Simulation summary

the reaction Al(acac)(CH3)* → Al(acac)* + CH3* on Al/Ru-terminated RuAl(110), acac: acetylacetonate
functional: rev-vdW-DF2
breaking Al-C bond distance at the TS: 2.45 Å
magnitude of the imaginary frequency at the transition state in the rigid-slab approximation: 113 1/cm
total net Bader charge of the adsorbed species in the TS geometry: 0.77 e
ZPE correction to Ea,fwd: 0.08 eV